First-principles data

r2SCAN, an upper bound run on WMg3O6 (R3) finished: depth of the polar well = 41.4 meV per atom, barrier to reversing the polarisation = 68.5 meV per atom